Simulation summary

compound & space group & case & theory & remark & thermoelectric power (TEP) at 300 K with doping of 1e+18 per cubic centimetre [μV K⁻¹] & thermoelectric power (TEP) at 300 K with doping of 1e+19 per cubic centimetre [μV K⁻¹] & thermoelectric power (TEP) at 300 K with doping of 1e+20 per cubic centimetre [μV K⁻¹] & thermoelectric power (TEP) at 300 K with doping of 1e+21 per cubic centimetre [μV K⁻¹] \\
\hline
LuO$_2$H$_2$Cl & No. 11 & electron transport & r2SCAN + spin-orbit coupling & - & -500 & -305 & -130 & -42 \\
barium calcium tin oxide Ba$_3$CaSn$_2$O$_6$ & No. 164 & electron transport & HSE06 + spin-orbit coupling & - & -497 & -302 & -135 & -64 \\
CaSO$_4$·2H$_2$O & No. 15 & hole transport & r2SCAN + spin-orbit coupling & The holes are so heavy that they may hop rather than move in bands, which the calculation assumes & 820 & 621 & 423 & 225 \\
Cs2TiF6 & Fm-3m & electrons & HSE06 + spin-orbit coupling & The electrons are so heavy that they may hop rather than move in bands, which the calculation assumes & -832 & -634 & -435 & -236 \\